Computed values

[PET-OMAD-S (machine-learned potential)] Cu2Ba2PAs (space group P-6m2), -1.5% biaxial strain parallel to (10-10): ΔE vs. the undeformed cell = 3.983 meV per atom, mean biaxial stress (tension positive) = -1.814 GPa
[PET-OMat-S (machine-learned potential)] Cd3MgTe4 (space group I-42m), +0.75% biaxial strain parallel to (110): ΔE vs. the undeformed cell = 0.784 meV per atom, mean biaxial stress (tension positive) = 0.449 GPa
[EAM (force field)] MoPd (space group Pmma), +3% biaxial strain in the (100) plane: ΔE vs. the undeformed cell = 18.48 meV per atom, mean biaxial stress (tension positive) = 5.788 GPa
[r²SCAN] Zr3PtS6Se2 (space group R-3m), under uniaxial strain of -0.8% in the [0001] direction: ΔE vs. the undeformed cell = 0.378 meV per atom, uniaxial normal stress (compression negative) = -0.586 GPa
[GGA-PBEsol] Ir3Pt2Al5 (space group P4/mmm), +2% biaxial strain in the (001) plane (remark: doubtful): ΔE vs. the undeformed cell = 5.901 meV per atom
[PET-OMat-S (machine-learned potential)] Pd3Ag2 (space group P4/mmm), +2% biaxial strain in the (001) plane: ΔE vs. the undeformed cell = 3.412 meV per atom, mean biaxial stress (tension positive) = 1.466 GPa
[MACE-MPA-0 (machine-learned potential)] NpRh2Ge2 (space group I4/mmm), +4.5% uniaxial strain along [001]: ΔE vs. the undeformed cell = 13.62 meV per atom, uniaxial normal stress (compression negative) = 5.285 GPa
[r²SCAN] Pb2HgMgAs4 (space group I-4), +0.5% biaxial strain parallel to (001): ΔE vs. the undeformed cell = 0.233 meV per atom, mean biaxial stress (tension positive) = 0.265 GPa